Computed values

r²SCAN run on Na2UTeO7 (Ama2, No. 40) (remark: signs depend on the cell's orientation) finished: second harmonic generation (SHG) coefficient d31 = 1.82 pm/V, second harmonic generation (SHG) coefficient d32 = -1.12 pm/V, second harmonic generation (SHG) coefficient d33 = 0.04 pm/V
r²SCAN run on CaMg3(CO3)4 (R32, No. 155) (remark: signs depend on the cell's orientation) finished: second harmonic generation (SHG) coefficient d11 = 1.55 pm/V
r²SCAN run on Ag3(PF6)F2 (C222, No. 21) (remark: signs depend on the cell's orientation) finished: second harmonic generation (SHG) coefficient d14 = 0.23 pm/V
r²SCAN run on Ag2AlSbTe4 (I-4) (remark: signs depend on the cell's orientation) finished: second harmonic generation (SHG) coefficient d14 = -104 pm/V, second harmonic generation (SHG) coefficient d31 = 44.3 pm/V
r²SCAN run on Ca2MgSbAs (Cmc2_1, No. 36) (remark: signs depend on the cell's orientation) finished: second harmonic generation (SHG) coefficient d32 = -10.6 pm/V, second harmonic generation (SHG) coefficient d31 = 6.89 pm/V, second harmonic generation (SHG) coefficient d33 = 0.58 pm/V
r²SCAN run on orthorhombic SnF2 (remark: signs depend on the cell's orientation) finished: second harmonic generation (SHG) coefficient d14 = 0.20 pm/V
r²SCAN run on Nb2FePdSn2 (I-42d, No. 122) (remark: signs depend on the cell's orientation) finished: second harmonic generation (SHG) coefficient d14 = -228 pm/V
r²SCAN run on Lu4Zr3O12 (P1, No. 1) (remark: signs depend on the cell's orientation) finished: second harmonic generation (SHG) coefficient d32 = -0.25 pm/V, second harmonic generation (SHG) coefficient d14 = 0.21 pm/V, second harmonic generation (SHG) coefficient d23 = 0.15 pm/V, second harmonic generation (SHG) coefficient d13 = 0.02 pm/V